Calculated properties

## ZnAlSbTe (#160)
DFT-HSE06 results
optical permittivity ε_opt: 8.68
min. optical phonon freq. (Γ point): 48 1/cm
highest phonon frequency at Γ with the non-analytical term correction: 337 1/cm

## LiTaIr2 (#225), no spin
DFT-r2SCAN results
formation energy from the elements: -0.7 eV per atom

## vaterite-type GdBO3 (#15)
DFT-HSE06 results
calculated E_g: 6.9 eV

## Nb4AlC3 MAX phase
DFT-r2SCAN results
plasma energy ħω_p (r2SCAN): 3.06 eV
300 K resistivity of 8-nm-wide square nanowires calculated with the r²SCAN functional: 53.2 μΩ cm
phonon-limited resistivity at 77 K from the Ziman formula (r2SCAN): 4.05 μΩ cm
Drude mean free time of electrons at 300 K from the r2SCAN functional: 12.3 fs
temperature coefficient of the phonon-limited resistivity at 300 K in r2SCAN: 0.425 % per K
r2SCAN electrical resistivity anisotropy ratio (max/min): 2.46